Computed values

According to r2SCAN+rVV10, P63/mmc Co(0001) on Fd-3m C(111) has a shortest distance across of 1.98 Å. At the r2SCAN+rVV10 with HSE06 band edges level, Re(10-11) on top of GaP(110) (remark: this method failed a lab check: a barrier's change between two metals on one substrate) shows an electron barrier of 1.10 eV and a hole barrier of 1.11 eV. At the r2SCAN+rVV10 level, Ag(110) deposited on BaZnF4(010) shows a shortest distance across of 2.39 Å and an interface dipole of 0.868 eV. At the r2SCAN+rVV10 level, AlGaN2(100) [wurtzite (11-20)] deposited on CaP(10-10) shows a work of separation of 1.59 J/m², a shortest distance across of 2.33 Å and an interface dipole of 1.50 eV.